Simulation summary

MACE-MPA-0+D3(BJ) (machine-learned potential) gives In2GaAl2As5 (Cm) an atomic volume of 24.9 Å³/atom.
PBE predicts that Co9MoNbTa (R3m, rhombohedral) (remark: doubtful: it includes the strain energy of another functional's geometry) has a ΔE_f of -0.13 eV atom⁻¹.
PBE gives the CdHgTe3Zn(010) surface (Cm, monoclinic) (t_film = 4.6 Å) an average distance from each atom to its closest neighbor of 2.677 angstrom, a slab thickness d between the centres of the outermost atoms of 2.795 angstrom and a smallest interatomic separation of 2.596 angstrom.
PBE gives Hf3N2 (C2/m) an atomic volume of 14.0 Å³/atom.
r2SCAN gives a neutral Au vacancy in AuMnSn (F-43m) (24-atom cell, from the pure elements) a formation energy E_f of 1.85 eV.
HSE06@PBE gives the KSbSe2(001) surface (P2/c, monoclinic) (t_film = 6.3 Å) an ionization potential of 5.31 eV.
PBE+D3(BJ) predicts that I_Se (site 1 of 7) in Mo3SSe7W (P3m1, trigonal) (1/21 substitution) has a cell length a of 3.265 angstrom, a c lattice constant of 25.51 angstrom, a mean distance between the dopant and its 3 nearest neighbours of 2.766 angstrom and an atomic volume change ΔΩ/Ω_0 of 0.959 %.
PBEsol gives Se_i⁰ in AlGeNa3Se (Cc, monoclinic) (supercell size: 24 atoms) a largest displacement magnitude among host-lattice atoms of 2.871 angstrom.
PBEsol predicts that a neutral C-on-Si antisite (site 3 of 3) in SnSiC2 (P3m1) (36-atom cell) has an average outward relaxation of the first-neighbor shell around the defect of -0.235 angstrom and a largest displacement magnitude among host-lattice atoms of 0.254 angstrom.
r2SCAN+D3(BJ) predicts that SnSSe (Cm) has a cell length a of 19.41 angstrom, a cell length b of 3.745 angstrom, a c lattice constant of 6.108 angstrom, a crystallographic density D_x of 5.154 g/cm3, an average distance from each atom to its closest neighbor of 2.615 angstrom and a lattice angle β of the conventional cell of 90.63 °.
PBEsol predicts that CdMgTe2 (P3m1, trigonal) has a cell length a of 4.573 angstrom, a c lattice constant of 7.460 angstrom, a crystallographic density D_x of 4.816 g/cm3, an average distance from each atom to its closest neighbor of 2.795 angstrom and a smallest interatomic separation of 2.786 angstrom.
PBE gives the tetragonal S2Si(110) surface (t_film = 7.6 Å) a conduction band minimum below the vacuum level of 4.41 eV.
PBE predicts that Ge5SSeTe3 (Cm, monoclinic) has a CBM effective mass of 0.19 m₀.
r2SCAN predicts that a (10-11) thin film of Ni3S2 (about 8 Å thick, with vanadium in place of the outermost nickel) has a N(E) within ~0.2 eV of E_F of 0.578 states/eV per atom, a spin polarization near E_F of 25.61 % and a highest spin moment of any atom of 2.164 Bohr magnetons.
PBE gives the (001) surface of rock-salt ZrN (Fm-3m) (11.4 Å film) a work function of 2.29 eV. Experimentally, ZrN (Fm-3m) has a work function of 3.9 eV.
PBE gives Bi_Ti in HfO4Ti (I-4m2, tetragonal) (1/5 substitution) a net spin magnetization integrated over the cell of 0.999 Bohr magnetons and a highest spin moment of any atom of 0.174 Bohr magnetons.
PBEsol gives KOSY (P2/m, monoclinic) an atomic volume of 21.5 Å³/atom.
HSE06@PBE gives the LaNbO8Si2(100) surface (I-4m2, tetragonal) (t_film = 6.9 Å) an ionization potential of 8.36 eV.
PBEsol predicts that the Ag2AlCu2(110) surface (I4mm, tetragonal) (t_film = 8.4 Å) has a N(E) within ~0.2 eV of E_F of 0.377 states/eV per atom.
PBE+D3(BJ) predicts that the AuBi3Ga2(11-20) surface (P6/mmm, hexagonal) (t_film = 5.4 Å) has a work function of 4.01 eV.
PBEsol predicts that Fe substituting for Ga (site 1 of 3) in InGaP2 (P3m1) (1 in 9) (remark: doubtful: the moment doesn't fit the electron count, so bands are partly filled on this k-mesh) has a net spin magnetization integrated over the cell of 4.093 Bohr magnetons and a highest spin moment of any atom of 3.030 Bohr magnetons.
LDA predicts that V_S⁰ in a sheet of MoS2 (in-plane strain ε_xx = ε_yy = +1.2%, 36 atoms per cell) has an ionization potential of 6.02 eV.
SevenNet-l3i5 (machine-learned potential) gives V_S⁰ in Al4SSe3 (P3m1, trigonal) (supercell size: 32 atoms, reference: pure elements) (remark: doubtful: it includes the strain energy of another functional's geometry) a formation energy E_f of 3.57 eV.
r2SCAN predicts that Sn substituting for Al (11-fold site) in Pt2Al3 (P-3m1) (under -0.8% of biaxial strain in the (0001) plane, 1 in 27) (remark: doubtful: it includes the strain energy of another functional's geometry) has a substitutional energy of 1.58 eV.
PBEsol predicts that V_Hg⁰ (site 1 of 2) in Hg2Mg2Te5Zn (Cm, monoclinic) (supercell size: 30 atoms) (remark: doubtful: the moment doesn't fit the electron count, so bands are partly filled on this k-mesh) has a computed largest energy gap near the Fermi level of 0.783 eV and a computed electronic gap between occupied and empty levels of 0.000 eV.
PBE predicts that V_Si⁰ (site 5 of 5) in C6Si5Sn (P3m1, trigonal) (supercell size: 36 atoms) has an average outward relaxation of the first-neighbor shell around the defect of 0.294 angstrom and a largest displacement magnitude among host-lattice atoms of 0.331 angstrom.
BLYP predicts that a nanosheet of BiGeSbTe4 has a computed largest energy gap near the Fermi level of 0.518 eV and a computed electronic gap between occupied and empty levels of 0.518 eV.
LDA predicts that Ga_Si (site 2 of 3) in C2Ge3Si3 (P3m1, trigonal) (1/12 substitution) (remark: doubtful: it includes the strain energy of another functional's geometry) has a substitutional energy of -0.78 eV.
PBEsol predicts that Ag5InSbSn (Pmm2, orthorhombic) has a N(E) within ~0.4 eV of E_F of 0.301 states/eV per atom.
LDA predicts that the HfO4Si(010) surface (Cmmm, orthorhombic) (t_film = 13.0 Å) (remark: doubtful: it includes the strain energy of another functional's geometry) has a specific surface energy of 1.65 J/m2.
revTPSS gives the N5Sc4Y(010) surface (Immm, orthorhombic) (t_film = 6.9 Å) (remark: doubtful: it includes the strain energy of another functional's geometry) a specific surface energy of 1.27 J/m2.
SCAN gives the Cd2HgSTe2(010) surface (Imm2, orthorhombic) (t_film = 8.9 Å) (remark: doubtful: it includes the strain energy of another functional's geometry) a specific surface energy of 0.22 J/m2.